Calculated properties

[r2SCAN meta-GGA] orthorhombic Co3TeSe2 (#59): total magnetic moment per atom = 0.00 μ_B/atom
[DFT (PBEsol)] SrAl2ThO6 (I4/mmm): total magnetic moment per atom = 0.00 μ_B/atom
[r2SCAN meta-GGA] Cs5VP2Br2 (P42/mmc): total magnetic moment per atom = 0.20 μ_B/atom
[DFT (PBE)] monoclinic CeFe4Pd11 (#12): total magnetic moment per atom = 0.00 μ_B/atom
[r²SCAN+U+rVV10] monoclinic (NO2)CoNF4 (#10): total magnetic moment per atom = 0.00 μ_B/atom
[DFT (PBE)] hexagonal VMoC2 (#194): total magnetic moment per atom = 0.00 μ_B/atom
[r²SCAN+rVV10] tetragonal MnNH (#129): total magnetic moment per atom = 0.00 μ_B/atom
[DFT (PBE)] VCr2Si6 (C222): total magnetic moment per atom = 0.00 μ_B/atom
[r2SCAN meta-GGA] tetragonal Li2MgCdAs2 (#115): total magnetic moment per atom = 0.00 μ_B/atom
[r²SCAN+rVV10] LiMo2O4 (P-1): total magnetic moment per atom = 0.00 μ_B/atom
[DFT (PBE)] tetragonal Ta5As4 (#87): total magnetic moment per atom = 0.00 μ_B/atom
[r2SCAN meta-GGA] FeBe3 (P3m1): total magnetic moment per atom = 0.00 μ_B/atom